{"compound": "Pt3Co7", "space_group": "C2/m", "method": "PBEsol", "unit-cell parameter a [Å]": 13.08, "unit-cell edge length b [Å]": 3.643, "unit cell dimension c [Å]": 5.134, "mass density [g/cm^3]": 13.83, "mean NN distance [Å]": 2.509, "angle between the a and c axes of the conventional cell [°]": 101.6}
{"compound": "Au2Pd2Ca7(010) surface", "space_group": "Imm2", "system": "7.6 Å film", "method": "PBEsol", "surface energy γ [J/m^2]": 0.80}
{"compound": "Au4Lu(101) surface", "space_group": "I4/m", "system": "10.5 Å film", "method": "r2SCAN", "mean NN distance [Å]": 2.885, "z_max − z_min of the slab's atomic positions [Å]": 9.697, "minimum distance between any two atoms [Å]": 2.834}
{"compound": "SnRa2", "space_group": "Fm-3m", "method": "PET-MAD-S 1.6 (machine-learned potential)", "bulk elastic modulus [GPa]": 20}
{"compound": "AsOF", "space_group": "P21/c", "system": "Ge_As center, 1 in 8", "method": "GW (G₀W₀@r2SCAN)", "remark": "doubtful", "calculated largest energy gap near the Fermi level [eV]": 3.542}
{"compound": "wurtzite InN", "space_group": "P63mc", "system": "Co_In center, 1 in 18", "method": "PBEsol", "net spin magnetisation per cell [μ_B]": 4.075, "largest atomic spin magnetic moment [μ_B]": 2.624}
{"compound": "BeCdGeO4", "space_group": "I-4", "system": "In substituting for Ge, 1 in 5", "method": "r2SCAN", "unit-cell parameter a [Å]": 4.892, "unit cell dimension c [Å]": 7.251, "avg. dopant–NN distance (4 neighbors) [Å]": 2.025, "per-atom volume change ΔV/V0 [%]": 2.621}
{"compound": "MnFe6CoB4", "space_group": "Cmm2", "system": "neutral Mn-on-B antisite (next to 2 B, 2 Co, 4 Fe and 2 Mn), 36-atom cell", "method": "PBEsol", "remark": "doubtful", "DOS near EF (about ±0.4 eV) [states/eV per atom]": 0.982, "near-EF spin polarization [%]": 2.96, "net spin magnetisation per cell [μ_B]": 30.3, "largest atomic spin magnetic moment [μ_B]": 1.785}
{"compound": "Ni2PdCo(11-20) surface", "space_group": "P-6m2", "system": "3.8 Å film", "method": "r2SCAN", "E_vac − EF [eV]": 4.48}
{"compound": "Nb2MgS4(100) surface", "space_group": "Pnnm", "system": "11.5 Å film", "method": "HSE06", "remark": "doubtful: the run may have ended in a false, metastable or unconverged electronic or spin state", "ionization energy [eV]": 4.83}
{"compound": "SnFr2I4(100) surface", "space_group": "I4/mmm", "system": "15.3 Å film", "method": "r2SCAN", "ionization energy [eV]": 4.81}
{"compound": "AgNbHf(001) surface", "space_group": "P4/nmm", "system": "9.6 Å film", "method": "GAM", "E_vac − EF [eV]": 3.81}